{"compound": "amorphous AlN", "system": "one H2O molecule, at one cell's lowest site, centred 1.77 Å from the nearest atom of the undisturbed glass, closest contact H to N 1.47 Å", "method": "PBE0-D3(BJ) on r2SCAN+rVV10 geometries", "remark": "not checked against measurements; a learned potential made the glass; bonds of the glass change; for the intact gas, which may also react with the glass", "gas insertion energy E_ins (w.r.t. the free gas, negative for binding) [eV]": 1.49}
{"compound": "SiBr4/α-Al2O3(0001) (clean surface)", "system": "molecularly adsorbed at 0.73 per nm²", "method": "HSE06-D3//r2SCAN+rVV10", "remark": "not checked against measurements; at best metastable, as a reacted form is lower in r2SCAN+rVV10", "adsorption energy E_ads (negative = exothermic) [eV]": -1.09}
{"compound": "bixbyite In2O3(111) ALD starting surface with 3.4 bridging hydroxyls (OH) per nm²", "system": "reaction O-InMe2* + H2O → O-InMe(OH)* + CH4 (co-reactant's ligand exchange; following O-H* + InMe3 → O-InMe2* + CH4; the grafted In is bonded to one O and one OH of the surface), in-plane supercell area 1.78 nm²", "method": "transition-state theory on rev-vdW-DF2//r2SCAN+rVV10", "remark": "r2SCAN+rVV10 missed its lab check on barriers; a higher saddle may lie on the way; the barrier may be largely the molecule's release from another site", "log10 of the number of barrier crossings per second per free site from the gas at 1 Torr, 200 °C": -2.4, "log10 of the number of barrier crossings per second per free site from the gas at 1 Torr, 300 °C": -1.5, "log10 of the number of barrier crossings per second per free site from the gas at 1 Torr, 400 °C": -0.9, "log10 k (s⁻¹) for barrier crossing from the adsorbed state, 100 °C": -4.3, "log10 k (s⁻¹) for barrier crossing from the adsorbed state, 200 °C": -0.5, "log10 k (s⁻¹) for barrier crossing from the adsorbed state, 300 °C": 1.9}
{"compound": "Al", "space_group": "Fm-3m", "system": "Ti-S pair (Ti on Al's site and S off-centre on a vacant Al site), 108-site supercell, 4.44 Å apart, on lattice sites 4.88 Å apart, sharing 2 host neighbours, S beside 5 Al", "method": "RPBE on rescaled r2SCAN geometries", "remark": "the same calculation in r2SCAN missed its lab check on indium's pairs in Cu and Ag; takes r2SCAN's k-mesh correction, which is too large for this functional; may include binding to the vacancy beside S; the interaction reaches far, so further shells and periodic images may matter", "pair binding energy (positive when binding is favorable) [eV]": 0.135}
{"compound": "gaseous CH3CHF", "system": "name: 1-fluoroethyl radical", "method": "ωB97M-V//ωB97X-D3(BJ)", "adiabatic ionization energy (AIE) [eV]": 7.76, "electron affinity E(optimized neutral) − E(optimized anion) [eV]": 0.09}
{"compound": "decomposition of surface-bound CH3CHCHC to surface-bound CH3CCHC and hydrogen adatom on Ru(10-11)", "method": "harmonic transition-state theory on rev-vdW-DF2", "remark": "this method missed its lab check on barriers", "log10 of the rate constant of the forward reaction in s⁻¹ at 200 °C": 11.1, "log10 of the rate constant of the forward reaction in s⁻¹ at 300 °C": 11.4, "log10 of the rate constant of the forward reaction in s⁻¹ at 400 °C": 11.7, "log₁₀(k_−1/s⁻¹), reverse step, per site with θ = 1 for each reacting adsorbate, T = 300 °C": 7.2}
{"compound": "platinum dialuminide (PtAl2)", "space_group": "Fm-3m, no. 225", "system": "Pt interstitial (Pt(i)), non-split, open-site interstitial, lowest E_f of those found", "method": "PBEsol + dilute-defect thermodynamics with r2SCAN vibrations", "remark": "not checked against measurements", "lg c_d at thermal equilibrium, 400 °C, stoichiometric material, c_d per lattice site": -3.6, "log10 c_eq (per lattice site) at 400 °C, Al-rich by 0.2 at.%": -5.8, "log10 c_eq (per lattice site) at 400 °C, Pt-rich by 0.2 at.%": -2.5}
{"compound": "the gas-phase dissociation MoCp2F2 → MoCpF2 + Cp", "method": "ωB97M-V//ωB97X-D3(BJ)", "remark": "not checked against measurements; a ground state's spin is unsure", "ΔE_diss(0 K) [eV]": 2.49}
{"compound": "Pd5Bi2", "space_group": "C2/m, no. 12", "system": "relaxed using the r2SCAN functional, b the shortest axis and a the longest", "method": "r²SCAN", "resistivity × mean free path (constant MFP, based on direction-averaged conductivity) [×10⁻¹⁶ Ω m²]": 18.6}
{"compound": "non-crystalline HfO2 with 6.7 surface OH groups per square nanometer", "system": "bis(ethylcyclopentadienyl)ruthenium adsorbed on a full inhibitor layer of trimethoxy(propyl)silane (bound by Si(nPr)(OMe)3 + H* → SiC5H13O2* + CH4O; 2.5 per nm²), less one molecule per cell,, in-plane cell area 1.19 nm²", "method": "ωB97M-V//r2SCAN+rVV10", "remark": "not checked against measurements; one patch of a glass that a learned potential made", "molecular adsorption energy, E(surface + molecule) − E(surface) − E(molecule) [eV]": -1.15}
{"compound": "α-cristobalite SiO2(101) slab with single (Q3) silanols at a coverage of 4.9 nm⁻²", "system": "C atom (in C6H17N2OZr; bonded to 3 H and N; C-N 1.44 Å) of the adsorbed product of the step O-Zr(NEtMe)3* + H2O → O-Zr(NEtMe)2(OH)* + HNEtMe (earlier: Zr(NEtMe)4 binds at O-H and loses NEtMe as HNEtMe), 0.61 nm⁻² coverage", "method": "r2SCAN ΔSCF on r2SCAN+rVV10 geometries", "remark": "its lab check passed, but had no case like this; the product may have lower forms", "C 1s BE (vs. E_vac of the adsorbate-free surface, one-point calibration to experiment) [eV]": 290.69}
{"compound": "amorphous ternary oxide containing indium and gallium in a mole ratio of 3 to 1", "system": "In atom (with a share of the trapped electrons; neighbours O at 2.11, 2.12, 2.17 and 2.19 Å; nearest metal Ga at 2.91 Å; 2.16 Å from the defect) at an O vacancy (charge 0; the missing O was bonded to 2 In and 1 Ga; nearest metals Ga at 1.6 Å, In at 2.2 Å, In at 2.6 Å, Ga at 3.0 Å and In at 3.6 Å)", "method": "r2SCAN ΔSCF", "remark": "not checked against measurements; a learned potential made the glass", "XPS chemical shift ΔE_b of the In 3d level relative to its mean in the defect-free film [eV]": -0.37}
{"compound": "amorphous InGaZnO4 with a low mass density of 5.24 g cm⁻³", "system": "O atom (bonded to 1 In, 1 Ga and 1 Zn at 1.79 to 2.06 Å), undefected host, quenched structure no. 5", "method": "r²SCAN", "remark": "such values missed their lab check; a learned potential made the glass; the sign means little, as η is near 1", "¹⁷O quadrupole coupling constant (C_Q) [MHz]": -3.99, "asymmetry η_Q of the quadrupole coupling tensor": 0.90}
{"compound": "NiAl", "space_group": "Pm-3m", "system": "randomly placed interstitial H atoms, 11.8 per 100 lattice sites, atoms at rest, averaged over directions", "method": "LDA + Kubo-Greenwood on PBEsol geometries", "remark": "not checked against measurements", "residual electrical resistivity [μΩ-cm]": 15.0, "ρ_res/c (c = defect concentration) [μΩ cm per % of sites]": 1.3}
{"compound": "gaseous SiMe2(NEtMe)⁻", "system": "singlet, anion of: (ethylmethylamido)dimethylsilicon", "method": "ωB97X-D3(BJ)", "zero-point vibrational energy [eV]": 4.970}
{"compound": "dissociation of adsorbed CH3OH into adsorbed CH3 and OH on Si-terminated hexagonal MoSi2(10-11)", "method": "optB88-vdW//rev-vdW-DF2", "remark": "the same calculation in rev-vdW-DF2 missed its lab check; a structure isn't fully relaxed", "E_TS − E_IS, with the adsorbed reactant as initial state [eV]": 0.84, "apparent activation energy relative to the gas-phase reactant [eV]": 0.21}